Relaxed structures from a DFT study of these cases:
- an O vacancy with added F near the interface of SiO2 on Si(001) (model 3)
- an O vacancy near the interface of SiO2 on Si(001) (model 3)

They can include metastable forms and reference structures, such as a clean host or a free molecule. Learned potentials proposed many of the starting structures, and made any amorphous part.

A periodic cell (FH6O68Si133, net moment 1 μB), relaxed in HSE06:
208
Lattice="10.8886 0 0 0 10.8886 0 0.5359 0.1607 30.0152" pbc="T T T"
O 2.815 8.19 0.179
O 8.312 2.711 0.273
Si 4.403 4.115 0.641
Si 1.664 7.097 0.626
Si 1.288 1.283 0.73
Si 3.931 9.314 0.65
Si 7.244 1.565 0.79
Si 7.458 7.385 0.798
Si 9.149 9.108 0.764
Si 9.429 3.777 0.852
Si 2.828 5.417 1.868
Si 2.821 0.028 1.99
Si 8.321 5.521 1.99
Si 0.092 8.205 1.984
Si 5.578 8.213 1.964
Si 5.668 2.772 2.067
Si 8.298 10.849 2.112
Si 0.043 2.616 2.187
Si 4.219 1.388 3.34
Si 1.488 4.089 3.33
Si 4.221 6.769 3.281
Si 6.974 4.167 3.41
Si 9.712 6.794 3.39
Si 1.45 9.567 3.364
Si 6.839 9.572 3.424
Si 9.627 1.272 3.533
Si 2.848 8.157 4.649
Si 2.851 2.742 4.702
Si 0.16 5.436 4.744
Si 5.554 5.473 4.735
Si 8.276 8.171 4.698
Si 5.527 0.048 4.774
Si 8.285 2.743 4.767
Si 0.14 10.85 4.827
Si 1.497 1.382 6.099
Si 6.908 1.4 6.118
Si 4.202 4.101 6.082
Si 9.674 4.082 6.103
Si 1.511 6.821 6.071
Si 6.925 6.83 6.09
Si 4.168 9.525 6.07
Si 9.624 9.5 6.115
Si 8.291 5.448 7.432
Si 2.851 5.465 7.445
Si 5.552 8.193 7.439
Si 11.011 8.152 7.44
Si 2.832 10.892 7.446
Si 11.018 2.722 7.466
Si 5.553 2.756 7.46
Si 8.279 10.903 7.45
Si 4.191 1.382 8.789
Si 9.641 1.365 8.826
Si 1.495 4.091 8.801
Si 6.932 4.104 8.813
Si 4.202 6.83 8.815
Si 9.656 6.794 8.795
Si 1.46 9.535 8.801
Si 6.904 9.559 8.806
Si 11.014 5.432 10.148
Si 8.273 8.161 10.117
Si 2.857 2.74 10.163
Si 8.272 2.73 10.184
Si 5.57 5.466 10.162
Si 2.83 8.199 10.17
Si 5.544 10.941 10.153
Si 11.005 10.887 10.176
Si 1.505 1.369 11.512
Si 4.233 4.094 11.531
Si 9.66 4.087 11.521
Si 1.487 6.784 11.503
Si 6.924 6.829 11.514
Si 9.608 9.507 11.487
Si 4.186 9.603 11.514
Si 6.865 1.404 11.555
Si 10.948 8.102 12.812
Si 5.563 8.243 12.821
Si 8.203 10.847 12.819
Si 11.038 2.719 12.851
Si 8.269 5.436 12.861
Si 2.897 5.466 12.873
Si 2.864 10.956 12.932
Si 5.542 2.78 12.991
Si 9.585 1.326 14.074
Si 1.447 9.462 14.081
Si 1.535 4.089 14.199
Si 9.587 6.788 14.237
Si 4.256 6.902 14.198
Si 6.947 4.166 14.338
Si 6.86 9.549 14.278
Si 4.183 1.44 14.414
Si 10.904 10.753 15.343
Si 8.335 2.664 15.544
Si 11.004 5.404 15.487
Si 2.804 8.197 15.499
Si 5.746 5.789 15.639
Si 8.232 8.151 15.601
Si 5.574 10.936 15.734
Si 2.985 3.033 15.762
O 1.047 0.866 16.131
Si 10.086 3.661 16.727
Si 1.647 6.597 16.729
Si 9.466 9.659 16.813
Si 4.427 4.444 16.885
Si 4.002 9.612 16.905
Si 7.348 1.085 17.008
Si 0.78 2.024 17.228
O 2.281 2.65 17.241
Si 6.927 7.1 17.262
O 8.417 10.792 17.351
O 5.517 3.477 17.608
H 3.089 10.515 17.659
H 9.731 4.088 18.089
F 3.682 5.153 18.119
O 10.079 8.916 18.135
O 1.108 7.101 18.189
Si 5.396 8.513 18.384
O 7.146 1.795 18.476
O 11.143 1.282 18.561
Si 6.524 3.243 18.837
Si 10.664 7.63 18.927
O 7.647 4.409 18.962
O 9.58 6.42 18.975
Si 8.013 5.99 19.143
O 6.018 9.797 19.224
O 4.789 7.514 19.54
Si 10.888 1.254 20.149
O 5.705 3.208 20.21
O 11.095 8.128 20.4
O 9.311 1.175 20.539
O 4.697 0.81 20.655
O 0.62 2.615 20.72
O 7.707 6.332 20.713
Si 5.657 10.405 20.687
O 0.687 10.782 20.716
O 3.206 2.925 21
Si 4.694 2.357 21.133
Si 4.565 7.686 21.138
Si 10.94 9.43 21.345
O 1.586 4.965 21.425
O 7.029 10.866 21.379
O 3.048 7.257 21.481
O 4.882 9.236 21.508
Si 8.591 0.203 21.625
Si 1.758 3.345 21.587
O 9.35 9.665 21.567
O 5.538 6.743 22.007
Si 7.019 6.131 22.169
Si 2.335 6.08 22.325
O 5.249 2.521 22.644
O 6.967 4.569 22.608
O 0.77 9.172 22.757
O 8.77 0.848 23.085
O 1.522 2.83 23.094
O 3.475 5.254 23.12
O 1.354 6.718 23.429
O 7.757 6.948 23.358
Si 6.202 3.477 23.536
H 1.96 3.256 23.835
Si 0.673 8.087 23.944
O 10.038 7.761 24.284
O 7.215 2.533 24.359
Si 8.089 1.181 24.499
O 5.313 4.277 24.628
Si 3.926 5.091 24.649
Si 8.601 7.222 24.709
O 7.164 10.808 24.96
O 2.734 4.213 25.32
O 4.098 6.533 25.338
O 1.382 8.668 25.253
O 9.302 1.452 25.529
O 8.744 5.826 25.533
O 7.95 8.368 25.661
O 5.436 8.813 25.75
Si 6.876 9.548 25.943
H 2.868 10.602 25.915
O 0.759 2.684 26.172
Si 4.546 7.634 26.435
Si 2.155 9.435 26.443
Si 10.153 2.233 26.648
Si 2.034 3.564 26.623
O 9.364 3.613 26.995
Si 8.981 5.192 27.003
O 3.232 8.359 27.045
O 3.131 2.622 27.336
O 5.317 4.138 27.429
O 6.918 10.166 27.448
O 1.626 4.766 27.609
O 5.394 6.819 27.558
O 1.093 9.943 27.558
O 10.193 6.024 27.713
O 5.371 1.437 27.767
O 7.612 5.37 27.834
O 10.349 1.173 27.865
Si 4.576 2.817 28.024
Si 6.031 5.435 28.114
Si 6.149 0.221 28.515
Si 0.581 5.518 28.579
Si 11.028 10.762 28.574
O 9.928 9.745 29.204
O 1.387 6.706 29.317
O 5.097 10.189 29.332
H 7.708 7.301 29.382
O 7.209 0.92 29.506
O 4.407 3.126 29.604
O 10.902 4.449 29.638
O 5.778 5.345 29.718
H 2.379 2.391 29.778
O 0.969 0.354 29.87

A periodic cell (FH6O68Si133, charge -1), relaxed in HSE06:
208
Lattice="10.8886 0 0 0 10.8886 0 0.5359 0.1607 30.0152" pbc="T T T"
O 2.816 8.19 0.175
O 8.311 2.711 0.27
Si 4.41 4.115 0.638
Si 1.665 7.095 0.627
Si 1.293 1.285 0.728
Si 3.932 9.313 0.651
Si 7.245 1.564 0.791
Si 7.463 7.388 0.8
Si 9.156 9.112 0.764
Si 9.429 3.776 0.852
Si 2.832 5.415 1.867
Si 2.822 0.028 1.993
Si 8.324 5.522 1.994
Si 0.096 8.205 1.987
Si 5.58 8.214 1.967
Si 5.67 2.773 2.07
Si 8.3 10.85 2.114
Si 0.041 2.612 2.186
Si 4.22 1.39 3.345
Si 1.488 4.087 3.331
Si 4.222 6.769 3.285
Si 6.975 4.168 3.417
Si 9.714 6.795 3.397
Si 1.451 9.567 3.37
Si 6.84 9.573 3.428
Si 9.625 1.273 3.538
Si 2.85 2.744 4.709
Si 0.163 5.436 4.749
Si 5.553 5.475 4.743
Si 2.849 8.157 4.656
Si 8.276 8.173 4.706
Si 5.529 0.05 4.78
Si 8.285 2.744 4.775
Si 0.139 10.852 4.833
Si 1.496 1.384 6.107
Si 6.908 1.402 6.128
Si 4.199 4.104 6.094
Si 9.675 4.084 6.111
Si 1.513 6.821 6.081
Si 6.924 6.832 6.098
Si 4.169 9.527 6.077
Si 9.623 9.503 6.126
Si 8.291 5.45 7.44
Si 11.011 8.152 7.449
Si 11.018 2.725 7.478
Si 5.553 2.759 7.469
Si 2.85 5.468 7.464
Si 5.551 8.196 7.45
Si 2.832 10.894 7.454
Si 8.278 10.906 7.466
Si 4.188 1.386 8.797
Si 9.642 1.371 8.842
Si 1.489 4.094 8.821
Si 6.933 4.107 8.823
Si 4.206 6.834 8.834
Si 9.655 6.796 8.805
Si 1.463 9.534 8.81
Si 6.899 9.561 8.822
Si 8.271 8.159 10.129
Si 5.536 0.059 10.166
Si 2.858 2.742 10.179
Si 8.271 2.738 10.201
Si 11.003 5.435 10.17
Si 5.579 5.468 10.182
Si 2.829 8.202 10.188
Si 11.01 10.89 10.186
Si 1.51 1.367 11.529
Si 4.235 4.098 11.547
Si 1.487 6.782 11.52
Si 6.938 6.826 11.543
Si 9.61 9.508 11.49
Si 4.179 9.615 11.535
Si 6.856 1.415 11.567
Si 9.643 4.099 11.556
Si 10.945 8.106 12.821
Si 5.559 8.242 12.822
Si 8.2 10.852 12.812
Si 11.043 2.728 12.855
Si 8.261 5.44 12.935
Si 2.899 5.466 12.892
Si 2.863 0.078 12.973
Si 5.541 2.791 13.017
Si 9.573 1.343 14.061
Si 1.44 9.455 14.101
Si 1.541 4.074 14.217
Si 4.247 6.925 14.207
Si 9.628 6.788 14.284
Si 6.862 9.549 14.266
Si 6.893 4.187 14.414
Si 4.181 1.474 14.457
Si 10.875 10.757 15.324
Si 8.34 2.677 15.544
Si 11.109 5.452 15.533
Si 2.746 8.146 15.524
Si 8.228 8.156 15.597
Si 5.619 5.775 15.729
Si 5.582 10.932 15.72
Si 3.011 3.097 15.828
O 1.025 0.853 16.117
Si 10.112 3.688 16.697
Si 1.948 6.361 16.846
Si 9.459 9.663 16.809
Si 3.994 9.597 16.863
Si 7.349 1.087 16.992
Si 4.123 4.691 17.098
Si 0.772 2.018 17.206
Si 6.919 7.099 17.24
O 2.287 2.59 17.265
O 8.422 10.799 17.394
O 5.431 3.667 17.569
H 3.112 10.516 17.636
H 9.733 4.064 18.07
O 10.168 8.872 18.058
O 1.193 6.987 18.207
Si 5.402 8.525 18.35
O 7.039 1.852 18.404
O 11.106 1.286 18.539
F 3.696 4.957 18.646
Si 6.431 3.319 18.759
O 7.624 4.422 18.945
O 9.599 6.408 18.926
Si 10.739 7.573 18.856
Si 8.028 5.994 19.104
O 6.019 9.803 19.209
O 4.789 7.527 19.511
Si 10.866 1.247 20.122
O 5.67 3.227 20.176
O 11.112 8.109 20.345
O 9.29 1.163 20.527
O 4.696 0.811 20.643
O 0.596 2.6 20.719
O 7.743 6.343 20.688
Si 5.65 10.402 20.667
O 0.669 10.773 20.683
O 3.182 2.889 21.031
Si 4.689 2.363 21.102
Si 4.571 7.682 21.104
Si 10.932 9.403 21.284
O 1.577 4.951 21.426
O 7.018 10.849 21.384
O 3.059 7.242 21.467
O 4.872 9.233 21.49
O 9.34 9.634 21.517
Si 8.585 0.173 21.601
Si 1.734 3.329 21.583
O 5.556 6.746 21.975
Si 7.039 6.138 22.13
Si 2.342 6.068 22.304
O 5.265 2.525 22.613
O 6.985 4.579 22.586
O 0.753 9.153 22.709
O 8.785 0.793 23.076
O 1.473 2.836 23.099
O 3.482 5.243 23.107
O 7.768 6.95 23.337
O 1.371 6.716 23.418
Si 6.218 3.478 23.498
H 1.94 3.255 23.824
Si 0.679 8.087 23.908
O 7.239 2.53 24.316
O 10.053 7.753 24.285
Si 8.101 1.173 24.473
O 5.331 4.264 24.607
Si 3.945 5.081 24.629
Si 8.607 7.222 24.688
O 7.165 10.818 24.966
O 1.395 8.696 25.207
O 2.755 4.214 25.322
O 4.123 6.524 25.319
O 9.312 1.456 25.507
O 8.743 5.829 25.523
O 7.954 8.37 25.643
O 5.44 8.815 25.75
Si 6.882 9.549 25.937
H 2.884 10.606 25.923
O 0.768 2.688 26.167
Si 4.55 7.627 26.419
Si 2.157 9.433 26.419
Si 10.159 2.233 26.629
Si 2.045 3.566 26.617
O 9.369 3.613 26.98
Si 8.985 5.193 26.989
O 3.225 8.343 27.017
O 3.136 2.621 27.337
O 5.326 4.133 27.422
O 6.923 10.158 27.448
O 1.088 9.931 27.535
O 1.632 4.764 27.608
O 5.393 6.815 27.551
O 10.198 6.021 27.703
O 10.352 1.168 27.845
O 5.377 1.431 27.762
O 7.617 5.37 27.826
Si 4.585 2.814 28.019
Si 6.036 5.433 28.106
Si 6.154 0.216 28.513
Si 0.583 5.515 28.575
Si 11.037 10.761 28.558
O 9.94 9.751 29.204
O 1.386 6.703 29.316
O 5.1 10.186 29.33
H 7.713 7.302 29.385
O 7.211 0.918 29.504
O 4.42 3.123 29.6
O 10.898 4.448 29.632
O 5.783 5.343 29.71
O 0.995 0.363 29.838
H 2.391 2.408 29.796

A periodic cell (FH6O68Si133, charge -1), relaxed in HSE06:
208
Lattice="10.8886 0 0 0 10.8886 0 0.5359 0.1607 30.0152" pbc="T T T"
O 2.809 8.189 0.179
O 8.307 2.71 0.273
Si 4.399 4.115 0.646
Si 1.662 7.093 0.634
Si 1.284 1.284 0.734
Si 3.922 9.315 0.657
Si 7.238 1.569 0.801
Si 7.454 7.385 0.795
Si 9.147 9.11 0.755
Si 9.427 3.773 0.856
Si 2.822 5.412 1.874
Si 2.808 0.023 1.998
Si 8.313 5.519 1.99
Si 0.083 8.201 1.984
Si 5.572 8.209 1.964
Si 5.657 2.769 2.075
Si 8.291 10.844 2.111
Si 10.92 2.607 2.193
Si 4.208 1.383 3.348
Si 1.477 4.082 3.334
Si 4.213 6.764 3.286
Si 6.963 4.165 3.416
Si 9.701 6.79 3.394
Si 1.437 9.559 3.371
Si 6.831 9.567 3.425
Si 9.615 1.263 3.538
Si 2.836 2.736 4.709
Si 0.148 5.428 4.747
Si 5.538 5.465 4.743
Si 2.835 8.148 4.654
Si 8.262 8.163 4.705
Si 5.515 0.038 4.779
Si 8.27 2.733 4.77
Si 0.124 10.84 4.835
Si 1.482 1.372 6.104
Si 6.893 1.391 6.124
Si 4.18 4.094 6.095
Si 9.659 4.072 6.104
Si 1.498 6.811 6.078
Si 6.907 6.821 6.095
Si 4.154 9.515 6.074
Si 9.607 9.49 6.126
Si 8.269 5.431 7.431
Si 10.992 8.135 7.448
Si 5.533 8.181 7.447
Si 2.815 10.878 7.449
Si 5.532 2.74 7.465
Si 11.001 2.712 7.47
Si 2.83 5.459 7.465
Si 8.259 10.891 7.463
Si 4.176 1.359 8.796
Si 9.625 1.357 8.833
Si 1.466 4.081 8.815
Si 6.907 4.09 8.815
Si 4.188 6.824 8.836
Si 9.629 6.773 8.795
Si 1.446 9.517 8.805
Si 6.881 9.543 8.819
Si 8.247 8.133 10.122
Si 2.847 2.73 10.158
Si 8.239 2.712 10.186
Si 10.967 5.413 10.163
Si 5.56 5.453 10.178
Si 2.807 8.19 10.191
Si 5.514 10.91 10.173
Si 10.989 10.871 10.175
Si 1.494 1.361 11.498
Si 4.206 4.088 11.535
Si 9.588 4.082 11.543
Si 1.459 6.756 11.499
Si 6.901 6.823 11.548
Si 9.585 9.486 11.474
Si 6.841 1.38 11.561
Si 4.168 9.576 11.562
Si 10.994 2.696 12.808
Si 10.931 8.092 12.799
Si 8.169 10.798 12.813
Si 8.213 5.429 12.936
Si 2.892 5.482 12.871
Si 5.492 8.157 12.883
Si 2.85 0.088 12.952
Si 5.536 2.779 12.987
Si 9.594 1.261 14.032
Si 1.501 4.055 14.125
Si 1.452 9.441 14.06
Si 4.357 6.692 14.301
Si 9.594 6.785 14.258
Si 6.824 9.502 14.282
Si 4.195 1.476 14.434
Si 6.892 4.121 14.418
Si 10.885 10.691 15.321
Si 2.859 8.153 15.377
Si 8.369 2.608 15.482
Si 11.059 5.411 15.467
Si 8.185 8.092 15.624
Si 2.976 3.113 15.729
Si 5.584 10.938 15.74
O 1.01 0.789 16.142
Si 5.809 5.233 16.282
Si 10.108 3.646 16.656
Si 1.801 6.563 16.694
Si 4.04 9.528 16.848
Si 9.438 9.618 16.801
Si 3.612 5.053 16.909
Si 7.387 1.088 16.995
Si 0.791 2 17.184
O 2.305 2.581 17.176
Si 7.004 6.99 17.35
O 6.165 3.952 17.36
O 8.431 10.775 17.382
H 3.125 10.38 17.661
H 9.687 4.06 18.004
O 1.226 7.093 18.147
O 10.142 8.884 18.088
Si 5.451 8.452 18.347
O 7.163 1.866 18.429
F 3.555 4.659 18.475
O 11.16 1.315 18.555
Si 6.714 3.397 18.75
Si 10.802 7.643 18.893
O 9.747 6.423 19.068
O 6.048 9.772 19.161
O 7.886 4.412 19.266
Si 8.179 6.022 19.255
O 4.789 7.51 19.531
O 5.624 3.32 19.936
Si 10.911 1.311 20.137
O 0.375 8.21 20.34
O 4.776 0.874 20.512
O 9.336 1.211 20.536
Si 5.688 10.437 20.593
O 0.624 2.683 20.7
O 0.733 10.864 20.74
O 7.831 6.49 20.79
Si 4.742 2.434 20.945
O 3.223 2.932 20.957
Si 4.591 7.739 21.119
Si 11.005 9.475 21.3
O 7.062 10.86 21.315
O 1.632 5.008 21.404
O 4.881 9.305 21.443
Si 1.793 3.384 21.546
O 3.084 7.31 21.504
O 9.399 9.66 21.464
Si 8.622 0.186 21.571
O 5.585 6.829 22.009
Si 7.073 6.238 22.193
Si 2.367 6.118 22.314
O 5.372 2.605 22.435
O 7.029 4.668 22.61
O 0.77 9.204 22.745
O 8.796 0.758 23.068
O 1.556 2.87 23.059
O 3.503 5.285 23.111
Si 6.252 3.508 23.434
O 1.374 6.747 23.417
O 7.76 7.042 23.422
H 2.007 3.29 23.794
Si 0.702 8.12 23.929
O 7.25 2.53 24.245
O 10.082 7.786 24.331
Si 8.105 1.176 24.45
O 5.322 4.216 24.564
Si 3.967 5.079 24.627
Si 8.635 7.271 24.754
O 7.164 10.835 24.972
O 1.443 8.716 25.217
O 2.762 4.227 25.314
O 4.175 6.507 25.338
O 9.309 1.478 25.486
O 8.755 5.859 25.556
O 8.006 8.419 25.719
O 5.473 8.809 25.75
Si 6.896 9.574 25.958
H 2.923 10.62 25.968
O 0.771 2.692 26.141
Si 4.584 7.626 26.43
Si 2.193 9.441 26.443
Si 10.166 2.236 26.613
Si 2.042 3.574 26.602
O 9.384 3.618 26.979
Si 8.991 5.194 27.01
O 3.258 8.341 27.027
O 3.128 2.63 27.329
O 5.312 4.15 27.422
O 6.912 10.186 27.463
O 1.619 4.768 27.594
O 5.424 6.828 27.572
O 1.11 9.924 27.552
O 10.193 6.026 27.735
O 10.362 1.16 27.818
O 5.364 1.447 27.767
O 7.62 5.345 27.844
Si 4.571 2.829 28.019
Si 6.041 5.433 28.121
Si 6.136 0.235 28.526
Si 0.586 5.509 28.585
Si 11.039 10.76 28.554
O 9.936 9.751 29.195
O 1.396 6.695 29.32
O 5.081 10.201 29.337
H 7.701 7.3 29.379
O 7.194 0.933 29.515
O 4.402 3.136 29.598
O 10.91 4.435 29.64
O 5.782 5.339 29.722
O 0.977 0.371 29.841
H 2.388 2.404 29.803

A periodic cell (FH6O68Si133, net moment 1 μB), relaxed in HSE06:
208
Lattice="10.8886 0 0 0 10.8886 0 0.5359 0.1607 30.0152" pbc="T T T"
O 2.824 8.185 0.185
O 8.32 2.706 0.284
Si 1.671 7.094 0.639
Si 1.299 1.279 0.744
Si 4.416 4.115 0.656
Si 3.941 9.307 0.661
Si 7.253 1.561 0.805
Si 7.471 7.38 0.815
Si 9.159 9.104 0.781
Si 9.437 3.772 0.867
Si 2.838 5.413 1.881
Si 2.832 0.022 2.002
Si 8.333 5.517 2.009
Si 0.103 8.201 2.001
Si 5.588 8.208 1.977
Si 5.679 2.769 2.083
Si 8.307 10.845 2.127
Si 0.052 2.611 2.199
Si 1.499 4.083 3.343
Si 4.232 6.764 3.295
Si 4.229 1.383 3.354
Si 6.986 4.163 3.429
Si 9.725 6.789 3.409
Si 1.462 9.561 3.381
Si 6.848 9.566 3.438
Si 9.637 1.267 3.547
Si 2.861 2.737 4.716
Si 2.86 8.15 4.664
Si 8.285 8.167 4.714
Si 5.537 0.042 4.788
Si 8.297 2.737 4.783
Si 0.174 5.429 4.759
Si 5.564 5.47 4.751
Si 0.149 10.845 4.842
Si 1.506 1.377 6.113
Si 6.919 1.393 6.131
Si 4.212 4.095 6.097
Si 9.687 4.075 6.118
Si 1.527 6.811 6.088
Si 6.936 6.826 6.107
Si 4.18 9.518 6.085
Si 9.632 9.495 6.133
Si 8.305 5.442 7.441
Si 0.132 8.142 7.448
Si 0.14 2.716 7.481
Si 5.565 2.749 7.468
Si 2.866 5.455 7.465
Si 5.563 8.189 7.455
Si 2.842 10.883 7.454
Si 8.287 10.898 7.467
Si 4.202 1.373 8.791
Si 9.649 1.361 8.841
Si 1.506 4.082 8.819
Si 6.948 4.095 8.817
Si 4.219 6.822 8.833
Si 9.669 6.786 8.805
Si 1.47 9.524 8.805
Si 6.912 9.554 8.825
Si 8.29 8.155 10.116
Si 2.87 2.724 10.162
Si 8.283 2.731 10.19
Si 11.025 5.426 10.155
Si 5.599 5.456 10.166
Si 2.836 8.188 10.168
Si 5.546 10.938 10.157
Si 11.011 10.871 10.171
Si 1.515 1.347 11.499
Si 6.872 1.404 11.55
Si 4.247 4.084 11.515
Si 9.669 4.09 11.531
Si 1.497 6.779 11.509
Si 6.96 6.817 11.521
Si 9.619 9.497 11.489
Si 4.179 9.595 11.507
Si 11.046 2.7 12.815
Si 2.911 5.449 12.84
Si 10.954 8.095 12.807
Si 5.576 8.234 12.777
Si 8.212 10.841 12.786
Si 8.313 5.454 12.883
Si 2.843 10.92 12.918
Si 5.548 2.781 12.964
Si 9.6 1.31 14.038
Si 1.417 9.448 14.107
Si 1.561 4.053 14.154
Si 4.272 6.892 14.151
Si 6.873 9.53 14.226
Si 4.192 1.401 14.347
Si 6.97 4.156 14.308
Si 9.636 6.806 14.289
Si 10.877 10.765 15.356
Si 8.368 2.667 15.479
Si 11.061 5.354 15.492
Si 2.85 8.202 15.462
Si 5.8 5.818 15.584
Si 8.239 8.197 15.605
Si 5.576 10.907 15.641
Si 2.982 2.943 15.684
O 1.044 0.888 16.112
Si 10.076 3.652 16.737
Si 4.338 4.513 16.685
Si 1.665 6.643 16.734
Si 7.265 1.15 16.886
Si 4.011 9.639 16.872
Si 9.389 9.759 16.852
Si 0.792 2.034 17.224
O 2.299 2.665 17.202
Si 6.911 7.143 17.247
F 2.983 5.593 17.353
O 8.341 10.907 17.402
H 3.079 10.552 17.589
O 5.009 3.993 18.054
H 9.678 4.085 18.087
O 1.054 7.172 18.132
O 6.749 2.004 18.186
O 10 8.98 18.167
Si 5.372 8.539 18.373
O 11.188 1.284 18.567
Si 6.3 3.402 18.848
O 7.527 4.463 18.888
O 9.55 6.442 18.938
Si 10.606 7.676 18.909
Si 7.974 6.023 19.121
O 5.988 9.807 19.233
O 4.749 7.517 19.512
Si 10.902 1.249 20.15
O 5.777 3.145 20.332
O 11.075 8.134 20.382
O 9.316 1.169 20.515
O 4.673 0.784 20.727
O 0.634 2.603 20.738
O 7.723 6.304 20.713
Si 5.65 10.391 20.71
O 0.692 10.775 20.721
O 3.225 2.923 21.025
Si 4.56 7.663 21.123
Si 4.7 2.329 21.21
Si 10.938 9.426 21.349
O 1.596 4.949 21.439
O 7.035 10.865 21.365
O 3.045 7.236 21.477
O 4.901 9.199 21.52
Si 8.594 0.214 21.621
Si 1.77 3.33 21.611
O 9.353 9.675 21.581
O 5.536 6.697 21.961
Si 7.02 6.104 22.167
Si 2.341 6.066 22.342
O 6.965 4.547 22.621
O 5.226 2.5 22.728
O 0.779 9.15 22.75
O 8.761 0.878 23.072
O 1.534 2.815 23.116
O 3.484 5.248 23.137
O 1.358 6.707 23.44
O 7.737 6.935 23.358
Si 6.205 3.473 23.578
H 1.974 3.236 23.859
Si 0.668 8.075 23.948
O 10.027 7.75 24.257
O 7.227 2.537 24.397
Si 8.103 1.182 24.508
O 5.329 4.3 24.658
Si 3.932 5.096 24.672
Si 8.594 7.212 24.706
O 7.184 10.801 24.958
O 2.743 4.21 25.335
O 4.094 6.546 25.343
O 1.363 8.659 25.261
O 9.329 1.444 25.523
O 8.749 5.82 25.531
O 7.951 8.361 25.657
O 5.441 8.818 25.761
H 2.853 10.596 25.897
Si 6.885 9.548 25.951
O 0.769 2.683 26.188
Si 4.547 7.641 26.447
Si 2.146 9.434 26.445
Si 2.044 3.562 26.643
Si 10.162 2.229 26.656
O 9.363 3.607 26.99
Si 8.986 5.188 27.005
O 3.229 8.365 27.046
O 3.142 2.619 27.351
O 5.324 4.136 27.44
O 6.931 10.169 27.451
O 1.638 4.766 27.625
O 5.394 6.817 27.564
O 1.088 9.945 27.558
O 10.203 6.016 27.709
O 5.382 1.433 27.777
O 7.616 5.374 27.832
O 10.347 1.17 27.873
Si 4.588 2.814 28.039
Si 6.037 5.435 28.123
Si 6.16 0.217 28.527
Si 0.585 5.516 28.591
Si 11.031 10.762 28.587
O 9.937 9.743 29.219
O 1.388 6.705 29.329
O 5.11 10.179 29.338
H 7.724 7.294 29.399
O 7.218 0.917 29.517
O 4.423 3.123 29.618
O 10.899 4.446 29.643
O 5.789 5.344 29.726
H 2.395 2.39 29.797
O 0.982 0.357 29.871
